We ran r2SCAN+SOC on Ir incorporated on the Pt sublattice in MoPt2-type Pt2W (on 1 of 18 sublattice sites) and found that its substitution energy is 0.1 eV.